## VNi4Ir (Cmcm)
r2SCAN meta-GGA results
volume: 11.4 Å³ per atom